Formula & Case & Functional & Remark & Result \\
\hline
B1 MgO & Ni$_{\mathrm{Mg}}$ defect, charge -1, spin 1/2, about D2h symmetry, nucleus: Ni with 6 O at 2.15 to 2.26 Å, part of the defect and with the most spin & hybrid DFT (HSE06) & transition-metal guests' couplings missed their lab check; much of the isotropic part may be the PAW potential's error; the orbital term is left out, and may be large & isotropic component of the nickel-61 hyperfine tensor 66.5 MHz \\
polar orthorhombic Pca2₁ Hf$_{0.5}$Zr$_{0.5}$O$_{2}$ with Sr on an Hf site paired with a vacant O site at the 180° domain wall on (100) & polar layers in register with the tetragonal pattern reversed, cation planes alternating along c, 0 charge state, complex at non-polar parent-cell coordinates (0, 0, 0) and (0.25, -0.25, 0.25), 3-fold O site, one defect per 51 Å² wall area, wall motion with O crossing the cation layer plane & r2SCAN on r2SCAN+rVV10 geometries & not checked against measurements; the wall slides freely from some places; a well on the path isn't counted & E$_{a}$ for domain-wall motion past the defect (overall, easy direction) 1.419 eV; ΔE$_{barrier}$ for the DW to pass the defect, overall, harder direction 1.419 eV \\